Calculated properties

| Compound | Space group | Theory | O 2p PDOS per atom integrated over occupied states | Normalized first moment of the occupied O 2p projected density of states about the VBM [eV] |
|---|---|---|---|---|
| Mn₃SnO₆ | Pc | r²SCAN+U | 5.1 | -3.69 |